With rev-vdW-DF2, we obtain for the reaction cyclo[CCCH2CHCCCH2CH]* → CCH2CHCCCH2CHC* on Ir(111) a d_TS(C–C) of the breaking bond of 1.98 Å, a modulus of the imaginary harmonic frequency of the transition structure on a rigid slab of 554 cm⁻¹, a net adsorbate charge at the transition state from Bader analysis of -0.76 e and a ZPE correction to the forward barrier of -0.08 eV.
With rev-vdW-DF2, we obtain for the surface reaction cyclo[CCCHCHCHCH](a) → CCHCHCHCHC(a) on the Ru(10-15) facet a d_TS(C–C) of the breaking bond of 1.91 Å, a modulus of the imaginary harmonic frequency of the transition structure on a rigid slab of 452 cm⁻¹, a net adsorbate charge at the transition state from Bader analysis of -0.99 e and a ZPE correction to the forward barrier of -0.09 eV.
Calculations on the reaction CCHCHCCHC* → CHCCHCHC* + C* on Rh(111) precovered with 6.0 O per nm² (1.01 nm² cell) with rev-vdW-DF2 (remark: the layer rearranges into a higher form than its reference, and a lower one may exist) yield a d_TS(C–C) of the breaking bond of 2.27 Å, a modulus of the imaginary harmonic frequency of the transition structure on a rigid slab of 162 cm⁻¹, a net adsorbate charge at the transition state from Bader analysis of -0.56 e and a ZPE correction to the forward barrier of -0.07 eV.